DFT results

DFT-r2SCAN run on ScAu2Sb [P4/mmm] finished: formation energy = -0.5 eV per atom
r2SCAN+rVV10 run on monoclinic PuCu2Tl2Te4 [C2/m] finished: formation energy = -0.6 eV per atom
DFT-r2SCAN run on orthorhombic Zn5CoSc6 [Cmmm] finished: formation energy = -0.4 eV per atom
DFT-r2SCAN run on Ba2AgSn [P21/m] finished: formation energy = -0.5 eV per atom
DFT-r2SCAN run on cubic Sc7Sb [Fm-3m] finished: formation energy = -0.2 eV per atom
r2SCAN+rVV10 run on orthorhombic NaCsSe3 [Cmc2_1] finished: formation energy = -0.9 eV per atom
DFT-r2SCAN run on tetragonal Al4ZnPt3La2 [P-4m2] finished: formation energy = -1.0 eV per atom
DFT-r2SCAN run on monoclinic manganese metal (Mn) [C2/m] finished: formation energy = 0.0 eV per atom [experiment: Mn (β, P4332): formation enthalpy 2 kJ/mol (298 K)]